Computed values

r2SCAN molecular dynamics predicts that the recoil ejection of Cu from the surface of bare Cu(100) (kick along the outward normal to the Cu atom, which has 8 Cu-Cu bonds to the surface and is outermost, 1.01 nm² cell at 0 K, one trajectory after a recoil of 5.133 eV) (remark: may be off, as the trajectory didn't conserve energy well) has a local moment μ_Cu (within atomic spheres, t = 139.58 fs) of 0.24 Bohr magnetons and a local moment μ_Cu (within atomic spheres, t = 175.45 fs) of 0.28 Bohr magnetons.